Formula, Space group, Method, Result
tetragonal Zr8Pd3Zn, P4/mmm, r2SCAN, compression modulus 122 GPa
Ca3HfTa3N8, R-3m, r2SCAN, real permittivity ε′ at 633 nm 6.5; imaginary dielectric function ε2(633 nm) 0.40